Simulation summary

With r2SCAN+rVV10, we obtain for ordered AlGe₀.₅Si₀.₅SbO₆ (Cmm2) a bulk modulus of 249 GPa. With G0W0 with the Bethe-Salpeter equation (from r2SCAN), we obtain for LiMg₂InO₄ (I4/mmm) (remark: estimated for the indirect exciton, with the direct one at 5.59 eV) a theoretical optical gap by G0W0 and the Bethe-Salpeter equation of 4.81 eV. Calculations on Sr₁₅HgSn₈O₃₂ (Pm) with r2SCANh yield a theoretical band gap of 3.7 eV. With r2SCAN, we obtain for the (0001) surface of D019 WCo3 (P63/mmc) a work function of 5.0 eV. With r2SCAN+U, we obtain for NaGdZn₆Ni₁₂O₃₂ (Cm) (remark: the magnetic order is undecided) a largest atomic moment of 6.79 μB, a magnetisation of 0.16 T and a lead of parallel spins over the best other order of 0.0 meV per magnetic atom. With derived from HSE06, and from the study of self-trapping (r2SCAN, with the carrier's self-interaction removed), with any spin-orbit correction, we obtain for RbNaGe2O5 (P21/c) a theoretical band gap, with any spin-orbit shift, less the depth of the self-trapped hole's level of 2.57 eV. Calculations on Ti3Mo2 (R-3m) with r2SCAN yield a shear modulus of 35 GPa and a Young's modulus of 99 GPa. Calculations on ZrCu₂As₂ (P3̄m1) with r2SCAN yield a density of 7.15 g/cm³, an energy above competing phases of -8 meV/atom, a cohesive energy of 4.42 eV/atom and a states at Fermi level of 0.13 per eV per atom. Calculations on Se₅S (P1) with r2SCAN+rVV10 yield a net moment of 0.0 μB per atom. Calculations on BaMnO₂ (P3₁21) with r2SCANh yield an energy of formation of -2.5 eV per atom. With r2SCANh, we obtain for La₁₆TbIr₁₅O₄₈ (P1) a volume of 13 Å³ per atom. With HSE06, we obtain for RaWS₄ (P4/nbm) a theoretical least direct gap of 2.30 eV. With r2SCAN, we obtain for the (010) surface of Na2CaMo6Se8 (P1) a surface energy of 0.3 J/m². With r2SCAN, we obtain for the (111) La₂Tm₃Ru₂ surface (P1̄) a surface energy of 0.9 J/m². Calculations on the (100) CoGe₂ surface (I4/mcm) with r2SCAN yield a surface energy of 1.1 J/m². With HSE06, we obtain for Ca₅La₆PdGa₁₈O₆S₃₆ (P1) an energy of formation of -1.5 eV per atom. With r2SCAN, we obtain for the (10-11) surface of Ba24Ir(BO3)8P7 (P-3m1) a surface energy of 0.7 J/m². With the study of a defect in DD-RSH-CAM (with r2SCAN's lattice and size correction), we obtain for interstitial H in Li2HgGeO4 (Pmn21) a formation energy of interstitial H⁺ at the valence-band top, from H2 gas, by DD-RSH-CAM of -3.00 eV. Calculations on Sc₈ZrN₉ (I4/mmm) with r2SCAN yield a net moment of 0.0 μB per atom. With r2SCAN, we obtain for Li4BeO3 (P-1) a density of 2.13 g/cm³, an energy above competing phases of 5 meV/atom and a cohesive energy of 4.56 eV/atom. With r2SCAN, we obtain for ZnBeO₂ (I4̄2d) a volume of 9 Å³ per atom. Calculations on TiV₉O₁₀ (C2/c) with r2SCAN+U yield a largest atomic moment of 2.20 μB and a magnetisation of 0.06 T. With band alignment in G0W0 (on r2SCAN's bands), we obtain for the (011) Li₃Ba₃Sm₂ScO₉ surface (C2/c) (remark: 4f levels left out) an ionisation energy by G0W0 at the most stable face of 6.21 eV and an electron affinity by G0W0 of 1.13 eV. Calculations on the (101̄7) YScSe₃ surface (R3c) with r2SCAN yield a surface energy of 0.6 J/m². Calculations on LiAg2SbS4 (Pmn21) with r2SCAN yield an electronic permittivity by r2SCAN of 6.23. Calculations on the (010) surface of CsTbMnS3 (Cmcm) with the study of adsorption in HSE06+D4 (starting from r2SCAN+rVV10's structures) yield an adsorption energy of CO by HSE06+D4 of -0.21 eV. Calculations on the (001) Ir₂Au₂Be₃ surface (I4/mmm) with r2SCAN (remark: on (001), next to Au) yield a barrier to splitting gaseous H2O in r2SCAN of 1.01 eV, a barrier to splitting adsorbed H2O in r2SCAN of 1.31 eV, a transition-state energy for splitting H2O in r2SCAN of 1.01 eV and an energy of H2O's fragments side by side in r2SCAN of 0.28 eV. Calculations on MgPdSe (F4̄3m) with r2SCAN yield a volume of 19 Å³ per atom. Calculations on CoMnO₄ (Pmm2) with r2SCAN+U+rVV10 yield a density of 5.04 g/cm³ and an energy above competing phases of 258 meV/atom. With r2SCANh, we obtain for PtGe₁₅O₃₂ (C2) a net moment of 0.0 μB per atom. Calculations on Mg₂GaSbO₆ (R3) with r2SCAN+rVV10 yield a density of 5.34 g/cm³, an energy above competing phases of -2 meV/atom and a cohesive energy of 5.04 eV/atom. Calculations on La₄V₃SiO₁₆ (P1) with r2SCAN+U yield a bulk modulus of 103 GPa.